Simulation summary

- AlB2-type scandium diboride: DFT-r2SCAN daylight through a 10 nm film 37 %, width of hyperbolic range 0.00 eV, mean interband ε2 from 800 to 2500 nm 0.70